Calculated properties

Calculations on the (010) surface of Mg3ZnO4 (space group C2/m) (7.6 Å film) with SevenNet-l3i5 (machine-learned potential) yield a surface energy of 1.86 J/m².
Calculations on the (11-20) surface of GeSiC (space group P3m1) (6.6 Å film) with PBEsol yield a mean distance to the nearest neighbour of 1.958 Å, a distance between the film's outermost nuclei of 6.692 Å and a shortest distance between two atoms of 1.818 Å.
With LDA, we obtain for an isolated sheet of TiS2 (space group P6_3/mmc, no. 194) (1 layer) an ionization potential of 6.90 eV.
With rev-vdW-DF2, we obtain for WN (space group P6_3mc, no. 186) a density of states within about 0.4 eV of the Fermi level of 0.663 states/eV per atom.
With r2SCAN, we obtain for a neutral Al vacancy (V_{Al}) (site 2 of 3) in In3Al3As2Sb4 (space group P3m1, no. 156) (48-atom cell) (remark: doubtful: the moment doesn't fit the electron count, so bands are partly filled on this k-mesh) a net spin moment of the cell of 0.778 μB and a largest spin moment on one atom of 0.073 μB.
With PBEsol, we obtain for the (100) face of ordered Hf0.5Zr0.5C (space group P4/nmm, no. 129) (9.8 Å film) a mean distance to the nearest neighbour of 2.222 Å, a distance between the film's outermost nuclei of 8.048 Å and a shortest distance between two atoms of 2.162 Å.
Calculations on a neutral Zn vacancy (site 2 of 2) in MgZn4O5 (space group Imm2) (30-atom cell, from the pure elements) with PET-OMat-S (machine-learned potential) yield a defect formation energy of 5.43 eV.
Calculations on the (11-20) face of TiSiC2 (space group P6_3mc, no. 186) (4.8 Å film) with PBE yield a mean distance to the nearest neighbour of 1.876 Å, a distance between the film's outermost nuclei of 3.315 Å and a shortest distance between two atoms of 1.796 Å.
With PBE, we obtain for LaAlH6 (space group R-3m) a computed band gap of 2.55 eV.
Calculations on the (0001) surface of beta-Si3N4 (space group P63/m) (5.9 Å film) with PBE yield a computed band gap of 2.24 eV. As measured, bulk Si3N4 (amorphous) has a band gap of 5.0 eV (298 K).
With PBE, we obtain for SnGe2S4O2 (space group P1, no. 1) a hole mass (harmonic mean over directions) of 0.964 m_e and an energy of mixing from SnGe2O6 and SnGe2S6 in the C2 structure of 33.63 meV/atom.
Calculations on the (100) surface of Ni2InSb (space group Pmn21) (7.7 Å film) with PBE yield a mean distance to the nearest neighbour of 2.554 Å, a distance between the film's outermost nuclei of 6.062 Å and a shortest distance between two atoms of 2.537 Å.
With PBEsol, we obtain for the (010) face of ordered In0.4Ga0.6As (space group Cm, no. 8) (8.2 Å film) an ionization potential of 4.95 eV.
With BLYP, we obtain for Mg2CdZnTe2O2 (space group Pm, no. 6) (remark: doubtful: it includes the strain energy of another functional's geometry) an energy of formation of -1.23 eV per atom.
Calculations on the (001) face of Sc2GaN3 (space group I4/mmm, no. 139) (13.2 Å film) with PET-OMAD-S+D3(BJ) (machine-learned potential) yield a surface energy of 1.73 J/m².
With LDA, we obtain for Au substituting for Zn in chalcopyrite ZnSnP2 (space group I-42d) (1 in 8) a substitution energy of 0.98 eV.